First-principles data

bare GaN (10-10) substrate, F atom (in F3S; bonded to S; F-S 1.67 Å) of reacted SF6 (split into F3S (on N), F (on N) and 2 × F (on Ga)), surface coverage 1.01 nm⁻²; HSE06 ΔSCF on r2SCAN+rVV10 geometries (remark: its lab check passed, but had no case like this; other products may be lower); core-level F 1s binding energy (from the vacuum level of the adsorbate-free surface, calibrated to one measured line): 689.65 eV
clean m-HfO₂(-111), F atom (bonded to Hf of the surface) of reacted SF4 (split into F3S (on Hf and O) and F (on Hf)), surface coverage 0.76 nm⁻²; HSE06 ΔSCF on r2SCAN+rVV10 geometries (remark: its lab check passed, but had no case like this; other products may be lower); core-level F 1s binding energy (from the vacuum level of the adsorbate-free surface, calibrated to one measured line): 689.26 eV